Formula & Space group & Case & Method & Result \\
\hline
InSbTe3 & R3m & sheet, 3 layers & PBE+D3(BJ) & mean distance to the nearest neighbour 2.981 Å; height between the outermost atoms 26.75 Å; mean spacing of the layers 9.818 Å \\
In3GaTe4 & I-42m & (100) surface, 8.2 Å film & LDA & mean distance to the nearest neighbour 2.814 Å; distance between the film's outermost nuclei 7.021 Å; shortest distance between two atoms 2.605 Å \\
Sc$_2$CSe (11$\bar{2}$0) & #166 & film thickness 5.3 Å & PBE & mean distance to the nearest neighbour 2.344 Å; distance between the film's outermost nuclei 4.225 Å; shortest distance between two atoms 2.135 Å \\
Fe3Sn & Fm-3m & (110) surface, 6.3 Å film & PBEsol & mean distance to the nearest neighbour 2.520 Å; distance between the film's outermost nuclei 4.761 Å; shortest distance between two atoms 2.471 Å \\
Pb5S4Te & C2/m & (100) surface, 12.4 Å film & PBE & mean distance to the nearest neighbour 2.822 Å; distance between the film's outermost nuclei 10.90 Å; shortest distance between two atoms 2.709 Å \\
dhcp aluminium (0001) & - & film thickness 11.7 Å & PBE & mean distance to the nearest neighbour 2.854 Å; distance between the film's outermost nuclei 9.491 Å; shortest distance between two atoms 2.854 Å \\
K4PtNi & R-3m & (11-20) surface, 10.7 Å film & PBEsol & mean distance to the nearest neighbour 3.155 Å; distance between the film's outermost nuclei 8.104 Å; shortest distance between two atoms 3.104 Å \\
ZrGa2-type TiAl$_2$ (100) & - & film thickness 7.8 Å & PBEsol & mean distance to the nearest neighbour 2.733 Å; distance between the film's outermost nuclei 6.047 Å; shortest distance between two atoms 2.709 Å \\
LaY & P-6m2 & (11-20) surface, 5.3 Å film & LDA & mean distance to the nearest neighbour 3.335 Å; distance between the film's outermost nuclei 3.594 Å; shortest distance between two atoms 3.301 Å \\
CoPd (11$\bar{2}$0) & #166 & film thickness 5.3 Å & PBEsol & mean distance to the nearest neighbour 2.432 Å; distance between the film's outermost nuclei 4.045 Å; shortest distance between two atoms 2.342 Å \\
Pt$_5$NiGe$_3$Si (010) & #38 & film thickness 6.9 Å & PBEsol & mean distance to the nearest neighbour 2.400 Å; distance between the film's outermost nuclei 5.187 Å; shortest distance between two atoms 2.237 Å \\
GaAlPAs (11$\bar{2}$0) & #156 & film thickness 7.9 Å & r2SCAN & mean distance to the nearest neighbour 2.358 Å; distance between the film's outermost nuclei 6.462 Å; shortest distance between two atoms 2.291 Å \\
titanium orthosilicate (TiSiO$_4$) & #65 & (100) facet, film thickness 12.5 Å & PBEsol & mean distance to the nearest neighbour 1.781 Å; distance between the film's outermost nuclei 12.05 Å; shortest distance between two atoms 1.679 Å \\
L10 NiCu & P4/mmm & (110) surface, 10.5 Å film & PBEsol & mean distance to the nearest neighbour 2.442 Å; distance between the film's outermost nuclei 8.749 Å; shortest distance between two atoms 2.407 Å \\
GaAlNP (11$\bar{2}$0) & #156 & film thickness 3.5 Å & PBEsol & mean distance to the nearest neighbour 1.919 Å; distance between the film's outermost nuclei 2.778 Å; shortest distance between two atoms 1.775 Å \\
SnS2 & I-42d & (110) surface, 10.2 Å film & PBEsol & mean distance to the nearest neighbour 2.354 Å; distance between the film's outermost nuclei 9.586 Å; shortest distance between two atoms 2.212 Å \\
TaGeC$_2$ (10$\bar{1}$0) & #186 & film thickness 11.3 Å & LDA & mean distance to the nearest neighbour 1.969 Å; distance between the film's outermost nuclei 9.967 Å; shortest distance between two atoms 1.892 Å \\
NaBiS2 & Fdd2 & (100) surface, 8.1 Å film & PBE & mean distance to the nearest neighbour 2.621 Å; distance between the film's outermost nuclei 6.043 Å; shortest distance between two atoms 2.554 Å \\
ordered GeS0.2Se0.2Te0.6 & Cm & (010) surface, 4.1 Å slab & PBE & mean distance to the nearest neighbour 2.631 Å; distance between the film's outermost nuclei 2.325 Å; shortest distance between two atoms 2.429 Å \\
Ti$_3$SeS$_2$ (010) & #8 & film thickness 4.9 Å & PBEsol & mean distance to the nearest neighbour 2.423 Å; distance between the film's outermost nuclei 4.101 Å; shortest distance between two atoms 2.359 Å \\
ordered In0.25Ga0.25Al0.5P & R3m & (11-20) surface, 9.8 Å slab & PBEsol & mean distance to the nearest neighbour 2.366 Å; distance between the film's outermost nuclei 8.759 Å; shortest distance between two atoms 2.308 Å \\
CrB-type strontium monosilicide (001) & - & film thickness 6.1 Å & PBE & mean distance to the nearest neighbour 2.820 Å; distance between the film's outermost nuclei 4.455 Å; shortest distance between two atoms 2.380 Å \\
cubic Ag2O & Pn-3m & (111) surface, 8.3 Å film & r2SCAN & mean distance to the nearest neighbour 2.063 Å; distance between the film's outermost nuclei 6.769 Å; shortest distance between two atoms 2.032 Å \\
InScO$_3$ (11$\bar{2}$0) & #161 & film thickness 8.2 Å & PBE & mean distance to the nearest neighbour 2.058 Å; distance between the film's outermost nuclei 7.403 Å; shortest distance between two atoms 1.916 Å \\